Simulation summary

## Ta5In11 [P4mm]
DFT (PBEsol) results
N(E) within ~0.4 eV of EF: 0.546 states/eV per atom

## Ti3VAl2N2 [P3m1]
DFT (PBEsol) results
N(E) within ~0.4 eV of EF: 0.498 states/eV per atom